Computed values

crystal & system & theory & remark & log10(k/s⁻¹) from the adsorbed state at 250 °C \\
\hline
bare TiN(100) & reaction [C5H7O2]* + Mo(MeCp)(CO)2(NO) → [C5H7O2]Mo(MeCp)(CO)(NO)* + CO (Mo(MeCp)(CO)2(NO) = dicarbonyl(methylcyclopentadienyl)(nitrosyl)molybdenum) at a full inhibitor layer of acetylacetone (enol) (bound by Hacac → C5H7O2* + ½ H2; 3.4 per nm²), 1.78 nm² cell, gas at 10 Pa & transition-state theory on rev-vdW-DF2//r2SCAN+rVV10 & not checked against measurements; from a constrained structure, not a true saddle; its electronic state is in doubt; with estimated vibrations & -28.4 \\
amorphous Al2O3 with 7.2 OH per nm² & reaction Zr(NMe2)4 → Zr(NMe2)3* + NMe2* (Zr(NMe2)4 = tetrakis(dimethylamido)zirconium), 1.11 nm² cell, gas at 10 Pa & transition-state theory on HSE06-D3(BJ)//r2SCAN+rVV10 & r2SCAN+rVV10 missed its lab check on sticking probabilities; crowded by its periodic images; includes a surface proton's move; one patch of a glass that a learned potential made; other bonds change too; the saddle may be that of another motion; the slab has a lower form; with estimated vibrations & 1.8 \\
amorphous Si$_{3}$N$_{4}$ with 4.3 NH$_{2}$ and 4.3 NH per 100 Å² of surface & reaction N-H* + Ru(EtCp)(dmpd) → N-Ru(dmpd)* + EtCpH (Ru(EtCp)(dmpd) = (2,4-dimethylpentadienyl)(ethylcyclopentadienyl)ruthenium) at a full inhibitor layer of acetylacetone (enol) (bound by Hacac + NH2* → C5H7O2* + NH3; 3.4 per nm²), 1.16 nm² supercell, gas pressure 10 Pa & transition-state theory on HSE06-D3(BJ)//r2SCAN+rVV10 & not checked against measurements; from a constrained structure, not a true saddle; its edge-sharing tetrahedra may be unusually reactive; one patch of a glass that a learned potential made; the slab has a lower form; with estimated vibrations & -83.0 \\
amorphous SiO$_{2}$ film surface with an areal OH density of 4.1/nm² & reaction O-[C4H12NSi]* + Ru(EtCp)(NC4H4) → O-Ru(NC4H4)* + [C4H12NSi]EtCp (Ru(EtCp)(NC4H4) = (ethylcyclopentadienyl)(pyrrolyl)ruthenium) at a full inhibitor layer of bis(dimethylamino)dimethylsilane (bound by SiMe2(NMe2)2 + H* → SiC4H12N* + C2H7N; 2.1 per nm²), 1.45 nm² supercell, gas pressure 10 Pa & transition-state theory on rev-vdW-DF2//r2SCAN+rVV10 & not checked against measurements; a higher saddle may lie on the way; from a constrained structure, not a true saddle; one patch of a glass that a learned potential made; the slab has a lower form; with estimated vibrations & -22.8 \\
amorphous MoO3 with 4.1 OH per nm² (a model of molybdenum's native oxide) & reaction aniline → NHPh* + H* (by N-H scission), 1.46 nm² cell, gas at 10 Pa & transition-state theory on HSE06-D3(BJ)//r2SCAN+rVV10 & r2SCAN+rVV10 missed its lab check on sticking probabilities; a spin crossing wasn't calculated; an electron probably moves on adsorption; its electronic state is in doubt; one patch of a glass that a learned potential made; the adsorbed molecule is an ion; the path was followed in a higher electronic state; with estimated vibrations & -3.5 \\
clean (110) facet of Mo & reaction Mo(NtBu)2(NMe2)2 → Mo(NtBu)2(NMe2)* + NMe2* (Mo(NtBu)2(NMe2)2 = bis(tert-butylimido)bis(dimethylamido)molybdenum) at a full inhibitor layer of ethanol (bound by EtOH → C2H5O* + ½ H2; 5.9 per nm²), 1.54 nm² supercell, gas pressure 10 Pa & transition-state theory on optB88-vdW//r2SCAN+rVV10 & not checked against measurements; an unconfirmed saddle; its electronic state is in doubt; the inhibitors move aside, over an unknown barrier; with estimated vibrations & -20.8 \\
amorphous HfO$_{2}$ film surface with an areal OH density of 6.7/nm² & reaction O-[C6H11]* + Hf(NMe2)4 → O-Hf(NMe2)3* + [C6H11]NMe2 (Hf(NMe2)4 = tetrakis(dimethylamido)hafnium) at a full inhibitor layer of 3-hexyne (bound by hexyne + H* → C6H11*; 2.5 per nm²), less one molecule per cell,, 1.19 nm² supercell, gas pressure 10 Pa & transition-state theory on rev-vdW-DF2//r2SCAN+rVV10 & not checked against measurements; an unconfirmed saddle; one patch of a glass that a learned potential made; with estimated vibrations & -3.4 \\
clean (111) facet of Cu & reaction [C2H5O]* + HfCl4 → Cl* + [C2H5O]HfCl3 at a full inhibitor layer of ethanol (bound by EtOH → C2H5O* + ½ H2; 4.7 per nm²), 1.48 nm² supercell, gas pressure 10 Pa & transition-state theory on optB88-vdW//r2SCAN+rVV10 & not checked against measurements; a lower path may exist; from a constrained structure, not a true saddle; the top may be a constrained point on the way into the layer; with estimated vibrations & 10.1 \\